First-principles data

Q: What does PBEsol give for cubic barium uranium cadmium oxide (Ba$_2$UCdO$_6$) (No. 225) (remark: doubtful)?
A: The harmonic average of the effective mass of holes over crystal directions is 1.139 m0.

Q: What does r2SCAN+D3(BJ) give for orthorhombic AlGaS$_2$Se (No. 36) (+1.6% biaxial strain parallel to (010), zero out-of-plane strain)?
A: The harmonic average of the effective mass of holes over crystal directions is 0.781 m0, the E$_{strain}$ is 5.528 meV atom⁻¹ and the mean biaxial stress (tension positive) is 2.736 GPa.

Q: What does r2SCAN+rVV10 give for rhombohedral SnAt$_2$ (No. 166)?
A: The harmonic average of the effective mass of holes over crystal directions is 0.466 m0.

Task: estimate the r2SCAN+D4 result for P4S9 (P21/c) (remark: doubtful).
Answer: harmonic average of the effective mass of holes over crystal directions 3.147 m0

Q: What does SCAN give for KSnAs (P63mc) (+1% biaxial strain in the (10-10) plane)?
A: The harmonic average of the effective mass of holes over crystal directions is 0.345 m0, the E$_{strain}$ is 1.183 meV atom⁻¹ and the mean biaxial stress (tension positive) is 0.568 GPa.

Task: estimate the TPSS result for wurtzite cadmium selenide (+2.25% [11$\bar{2}$0]/[0001] shear strain).
Answer: harmonic average of the effective mass of holes over crystal directions 0.225 m0, E$_{strain}$ 0.581 meV atom⁻¹ and σ$_{shear}$ 0.280 GPa
Experiment gives unstrained CdSe (P63mc) a hole mass of 0.6 m_e.

Task: estimate the r2SCAN result for triclinic Cs$_4$AuI$_2$Cl (No. 2) (remark: doubtful).
Answer: harmonic average of the effective mass of holes over crystal directions 3.412 m0

Q: What does rev-vdW-DF2 give for trigonal Ga$_3$AlTeSe$_3$ (No. 156) (under 3 GPa)?
A: The harmonic average of the effective mass of holes over crystal directions is 0.163 m0.

Q: What does HSEsol give for CaNa2I4 (C2/m) (remark: doubtful)?
A: The harmonic average of the effective mass of holes over crystal directions is 0.910 m0.

Task: estimate the r2SCAN result for tetragonal Al$_4$BP$_5$ (No. 119).
Answer: harmonic average of the effective mass of holes over crystal directions 0.373 m0

Task: estimate the r2SCAN result for a sheet of MgCl2 (+1% biaxial strain in its plane) (remark: doubtful).
Answer: harmonic average of the effective mass of holes over crystal directions 1.036 m0

Q: What does HLE17 give for Ge4Se3Te (Pm)?
A: The harmonic average of the effective mass of holes over crystal directions is 0.523 m0.

Q: What does PBEsol give for monoclinic KTlIn$_2$ICl$_3$ (No. 6) (remark: doubtful)?
A: The harmonic average of the effective mass of holes over crystal directions is 1.908 m0.

Q: What does HSE06+D3 give for triclinic C$_6$H$_6$In$_2$F$_2$O$_4$ (No. 2) (under 1 GPa) (remark: doubtful)?
A: The harmonic average of the effective mass of holes over crystal directions is 1.426 m0.

Task: estimate the mBJ result for tetragonal strontium scandium oxide (Sr$_2$Sc$_2$O$_5$) (No. 123).
Answer: harmonic average of the effective mass of holes over crystal directions 1.361 m0

Task: estimate the r2SCAN result for triclinic lead cadmium tin selenide (Pb$_2$Cd$_2$SnSe$_5$) (No. 2) (under 2 GPa).
Answer: harmonic average of the effective mass of holes over crystal directions 0.345 m0